Simulation summary

1. beta-gallium oxide, iron–zinc complex (FeGa–ZnGa), charge -1, spin 5/2, on the Ga site with 4 O at a mean 1.84 Å and the Ga site with 6 O at a mean 2.00 Å, about C1 symmetry, nucleus: Ga with 6 O at 1.89 to 2.09 Å, 3.02 Å from the atom with the most spin: r2SCAN on HSE06 geometries C_Q(⁶⁹Ga) -12.0 MHz, local spin population from Voronoi analysis 0.006 electrons